DFT results

compound & case & theory & remark & work function φ [eV] \\
\hline
Se8 V1 W1 Zr2 & free-standing 2D crystal & GGA-PBE & - & 5.01 \\
Mo1 Re1 S4 & free-standing 2D crystal, +1% uniaxial strain along a shortest lattice vector & DFT-LDA & - & 4.71 \\
PdNb2S4Se2 & sheet & GGA-PBE & - & 5.60 \\
VSnSe4 & sheet, +1% uniaxial strain in its plane, at right angles to a shortest lattice vector, other dimensions held & GGA-PBEsol & - & 5.45 \\
Te2 Zr1 & free-standing 2D crystal & PBE+SOC & - & 4.80 \\
Ta3Se4S2 & sheet & GGA-PBE & - & 4.77 \\
S2 Se2 Sn1 Zr1 & free-standing 2D crystal, -1.5% biaxial strain in its plane & GGA-PBE & doubtful & 5.84 \\
Hf1 S4 V1 & free-standing 2D crystal & GGA-PBE & - & 5.89 \\